According to r2SCAN+rVV10, the etch step (*N)SnF3 + HCl(g) → *NH + SnClF3(g) (HCl breaking the last Sn-N back bond; once the site has reacted with 2 HF; Sn in place of the reacting Si atom; the site also has a dative bond to *NH; the site also has a dative bond to *NH2) on (0001)-oriented β-Si3N4 covered by NH2 and NH species at respective areal densities of 6.0 and 6.0 per nm² (A_cell = 1.50 nm²) (remark: a proton is already shared or passed in the adsorbed state; the saddle covers only a later part of the step) has a zero-point vibrational energy (ZPVE) correction to the barrier height from the adsorbed state of -0.02 eV. According to DFT (PBEsol), an ordered alloy formed by replacing 1 out of every 32 Ge atoms with Si in Ge (#227) (charge-neutral Ge31Si cell with I-43m symmetry, under [111] uniaxial tensile stress, remaining stresses zero) has a σ_true (tension, ε = 15%) of 13.6 GPa, a σ_true (tension, ε = 17.5%) of 13.9 GPa, a σ_true (tension, ε = 20%) of 13.7 GPa, a σ_true (tension, ε = 22.5%) of 13.5 GPa and a σ_true (tension, ε = 25%) of 11.5 GPa. At the G0W0@ωB97X-D3(BJ)//ωB97X-D3(BJ) level, gaseous SnCl2(NCMe) (name: (acetonitrile)dichlorotin) shows a binding energy of occupied level 1, counted from the highest, with levels of like energy grouped of 9.6 eV. According to rev-vdW-DF2, the band of the rock of CH3 bonded to N (the highest in wavenumber of 3 such; 3 modes per cell) at the reacting site after the step O-H* + Mo(NMe2)4 → O-Mo(NMe2)3* + HNMe2 on hydroxylated α-cristobalite SiO2(101) (single silanols, 4.9 OH/nm²) (1.6 nm² per periodic cell) (remark: not checked against measurements; the product may have lower forms) has an absolute IR intensity A per cell (E-field perpendicular to the surface) of 2.6 km/mol. At the DD-PBE0 on HSE06 geometries level, Hg incorporated on the Sn sublattice in cassiterite (SnO2) (charge +1, spin 1/2, about C2h symmetry, nucleus: Sn with 6 O at 2.03 to 2.09 Å, 2.03 Å from the atom with the most spin, mean of 2 alike) shows a spin-up minus spin-down electron count in the atom's Voronoi cell of -0.002 electrons. At the rev-vdW-DF2 level, the dissociation of adsorbed (CH3)2NNH2 into adsorbed CH3N(CH2)NH2 and H on N(CH3)2-precovered Mo(110) (4.5 N(CH3)2 per nm²) (slab cell with a surface area of 1.12 nm²) (remark: this method missed its lab check on clean surfaces' barriers; the barrier may be too high, as the path starts above the reactants' lowest state; the layer rearranges into a higher form than its reference, and a lower one may exist) shows an apparent activation barrier, referenced to the gas-phase reactant of 0.41 eV and a difference in gas-referenced transition-state energy between the covered and clean surfaces (covered − clean) of 1.69 eV. At the r2SCAN+rVV10 level, a single Ag atom adsorbed on Al(111) at a biaxial strain of −1.5% shows an adatom–Al bond length (shortest) at the lowest-barrier diffusion transition state of 2.52 angstrom, a zTS − z_top(clean) for the lowest-barrier hop of 1.94 angstrom and an abs(ms) of the adatom from Hirshfeld partitioning, saddle point of the lowest-barrier hop of 0.00 μ_B. At the DFT (r2SCAN) level, an excess argon atom in a-Ru50Ta50 (in one cell, at the most stable site, with nearby atoms Ta 2.55, Ru 2.63, Ta 2.64, Ta 2.76, Ru 2.89, Ta 2.90, Ta 3.24 Å away) (remark: a most stable site has a host atom moved to another place, and a lower one may have been missed; a learned potential made the glass) shows a partial charge on argon from Bader analysis of -0.27 e, an approx. partial volume V_Ar of 23.7 Å^3 and a Δr_max over all host atoms (found for Ta) of 1.72 angstrom. At the HSE06 ΔSCF on r2SCAN geometries level, a random atom in Ga-Zn-O in the amorphous phase (Ga:Zn at. ratio 1:1) (no defects introduced) (remark: not checked against measurements; a learned potential made the glass) shows an O 1s core-level shift (CLS) averaged over the 5 sites with 3 Ga as bonded neighbours and referenced to the mean O binding energy in the defect-free film of 0.24 eV, an O 1s core-level shift (CLS) from the mean O 1s binding energy of the defect-free film, averaged over the 12 sites with 1 Ga and 2 Zn nearest neighbours of -0.31 eV, an O 1s core-level shift (CLS) from the mean O 1s binding energy of the defect-free film, averaged over the 12 sites with 1 Ga and 3 Zn nearest neighbours of 0.03 eV, an average Zn 2p chemical shift from the mean zinc binding energy in the defect-free film (16 sites) of 0.13 eV, a ΔBE(Zn 2p) relative to the Zn mean in the defect-free film (min of 16 sites) of -0.53 eV and a maximum ΔEB(Zn 2p) over 16 sites, referenced to the mean for Zn in the defect-free film of 1.11 eV. At the r2SCAN+rVV10//rev-vdW-DF2 level, CH3N(CH)CH2* → CH3N(CH)CH* + H* on Pt(111) (remark: not checked against measurements) shows a ΔE_rxn (species adsorbed separately) of -0.10 eV. According to RPBE//rev-vdW-DF2, HCOO adsorbate on Ru(0001) predosed with 1.3 hfac per square nanometre (1.59 nm² cell, hfac: hexafluoroacetylacetonate) (remark: the same calculation in rev-vdW-DF2 missed its lab check on clean surfaces; the clean surface's cell may differ in width) has a coverage-induced change in adsorption energy from the clean surface (positive if weaker) of 0.07 eV. According to HSE06 on r2SCAN geometries, the recoil ejection of Al(OH) from the surface of amorphous Al2O3 with surface OH, after rearrangement (Al(OH) launched as a whole along the outward normal, its Al having 3 bonds to surface O and lying 1.63 Å below the outermost atom, 1.11 nm² surface cell, T = 0 K) (remark: not checked against measurements; a learned potential made the glass) has an unrelaxed removal energy of neutral Al(OH) (all atoms fixed) of 12.07 eV. According to harmonic transition-state theory on rev-vdW-DF2, the reaction AlHF* → AlF* + H* on Al-terminated D023-ZrAl3(110) (remark: this method missed its lab check on barriers) has a decadic logarithm of the forward rate coefficient in s⁻¹ at 200 °C of 10.2, a decadic logarithm of the forward rate coefficient in s⁻¹ at 300 °C of 10.8, a decadic logarithm of the forward rate coefficient in s⁻¹ at 400 °C of 11.3 and a log10 of the reverse rate constant in s⁻¹ at 300 °C, per site at unit coverages of 12.1. According to DD-RSH-CAM, Ag incorporated on the La sublattice in cubic La2O3 (24d site, 6-fold O coordination, mean distance 2.45 Å) (remark: this charge state isn't settled) has a dNN(Ag–O) at q = +3 of 2.00 angstrom, an Ag off-site displacement, q = +3 of 0.95 angstrom, a dNN(Ag–O) at q = +2 of 2.17 angstrom, an Ag off-site displacement, q = +2 of 0.85 angstrom, a dNN(Ag–O) at q = 0 of 2.01 angstrom and an Ag off-site displacement, q = 0 of 0.95 angstrom. According to PBEsol on r2SCAN+rVV10 geometries, an unsupported 6-cation-layer (010) slab cleaved from ferroelectric o-ZrO2 (Pca21) (bulk P ∥ c, clean slab) (remark: not checked against measurements; it may have no barrier to the lower form; only metastable) has a specific surface energy (mean of both faces) of 1.71 J m-2, an excess energy over the monoclinic bulk crystal (space group P21/c) of 529.0 meV per cation and an unsigned vacuum potential jump ΔV_vac between opposite faces of 0.00 eV. According to r2SCAN+rVV10, one Si atom on free-standing monolayer h-BN with a six-atom hole (one ring) (at its landing site) has a separation from the middle plane of the host sheet of 0.01 angstrom, a net atomic charge of Si from Bader analysis of 1.06 e, a magnetic moment of Si inside the projector-augmented-wave sphere of 0.00 μ_B, a smallest separation between the guest silicon and any nitrogen atom of the host sheet of 1.71 angstrom, a largest atomic shift in the 2D host lattice of 0.37 angstrom and a magnetic moment from the integrated net spin density of 0.00 μ_B. At the PBE0-D3(BJ)/SMD//B3LYP-D4 level, the aqueous reaction SiF3(AsH2) + H2O2 → SiF3(OAsH2) + H2O (undissociated molecules at 1 mol/L in pure water, no explicit solvent) (remark: checked against only a few measurements) shows a G(products) − G(reactants) at 25 °C of -371.1 kJ mol⁻¹. At the HSE06 on r2SCAN geometries level, a Zn atom (neighbours O at 1.95, 1.96 and 1.98 Å; nearest metal Zn at 2.64 Å; 2.03 Å from the defect) at an O vacancy holding one H (charge 0; as H on metal; the missing O was bonded to 1 In and 3 Zn; nearest metals Zn at 2.0 Å, Zn at 2.3 Å, Zn at 2.3 Å, In at 2.4 Å and Zn at 2.7 Å) in In-Zn-O in the amorphous phase (In:Zn at. ratio 1:2) (remark: a learned potential made the glass; it may ionize in a larger cell; this form is never the stable one in HSE06) shows a site-projected s spin magnetisation (PAW sphere) of 0.053 electrons, a spin-up minus spin-down p occupancy of the atom's PAW sphere of 0.053 electrons and a d spin density integrated over the atom's PAW sphere of 0.011 electrons. According to DFT (r2SCAN), a Ga atom (bonded to 4 O; 2.40 Å from the defect) at an O vacancy holding two H (charge +2; as one H on metal and a hydroxyl; the missing O was bonded to 1 In, 1 Ga and 1 Zn; nearest metals Zn at 1.9 Å, Ga at 2.1 Å, In at 2.9 Å, Ga at 3.3 Å and Ga at 3.3 Å) in amorphous In-Ga-Zn oxide (In:Ga:Zn = 1:2:1) (remark: such values missed their lab check; a learned potential made the glass) has a ⁷¹Ga quadrupole coupling C_Q (eQV_zz/h) of 29.0 MHz and an asymmetry ηQ of the quadrupole coupling tensor of 0.32. At the HSE06 + one-dimensional multiphonon theory level, S on O's site next to a vacancy of O in β-Ga2O3 (C2/m) (on the O site with 3 Ga neighbours at a mean 1.91 Å and the O site with 4 Ga neighbours at a mean 2.01 Å, net spin 0 μB at charge +2 and 1 μB at charge +1, in a metastable form at charge +1) (remark: one charge is never the lowest (negative U); from an extrapolated curve; near or past the s-wave limit, so it only shows fast capture; such values missed their lab check badly, and real capture can be far faster) shows a σn (direct multiphonon, 300 K, q = +2) of 5.4e-14 cm², a σn (direct multiphonon, 450 K, q = +2) of 1.2e-13 cm², a direct multiphonon electron capture coefficient at 300 K for the defect in charge state +2 of 1.2e-06 cm³/s and an apparent activation energy for thermally activated electron capture, from σn(T) near 300 K, capture at charge +2 of 0.06 eV. At the RPBE level, an ordered alloy with Cu on 1 of 16 W sites in W (Im-3m) (neutral W15Cu cell of symmetry Pm-3m, in tension along [100], other stresses relaxed) shows a σ_true (tension, ε = 15%) of 21.3 GPa and a σ_true (tension, ε = 17.5%) of 19.1 GPa. At the DFT (r2SCAN) level, one impact of a neutral 25 eV F atom on unsupported monolayer graphene (normal incidence, impact line 1.10 Å from one top C atom and 1.11 Å from another top C atom, slab at 0 K, at peak force on the projectile) (remark: not checked against measurements; one trajectory, not a mean) shows a potential energy relative to the slab at rest and the projectile at infinity of 12.71 eV. According to HSE06 on r2SCAN geometries, an O atom (bonded to 2 In and 1 Zn at 1.93 to 2.19 Å) in amorphous In-Ga-Zn-O (In:Ga:Zn = 2:1:2) (pristine structure from quench run 5) (remark: such values missed their lab check; a learned potential made the glass) has a ¹⁷O C_Q of 5.74 MHz. At the DFT (PBEsol) level, Fe in an interstitial position in InN (net charge: +2, number of unpaired electrons: 4) (remark: the host's gap nearly or wholly closes in this functional) shows a radial force constant kr between Fe and each of its 3 nearest N neighbours of 6.6 eV/Å², a radial force constant kr between Fe and each of its 3 nearest In neighbours of 5.7 eV/Å² and a bond-stretching force constant k between Fe and its 4th through 6th closest In atoms of 2.7 eV/Å².